Computed values

When cyclo[CH(O)CH2CH2CHCHCH2CH2CH]* + O* → cyclo[CCH2CH2CH(O)CHCH2CH2CH]* + OH* on Ru(0001) is calculated with harmonic transition-state theory on rev-vdW-DF2 (remark: this method missed its lab check on barriers), the log10(kf/s⁻¹) at 200 °C, per site at unit coverages is 1.4, the log10(kf/s⁻¹) at 300 °C, per site at unit coverages is 3.5, the log10(kf/s⁻¹) at 400 °C, per site at unit coverages is 5.0 and the log10(k_rev/s⁻¹) at 300 °C, per site at unit coverages is 5.2.